Computed values

We ran r2SCAN on a MnPd7(331) slab (space group Fm-3m) and found that its specific surface energy is 1.75 J m-2.
We ran r2SCAN on the (311) surface of NdCu4Ag (space group F-43m) and found that its specific surface energy is 1.38 J m-2.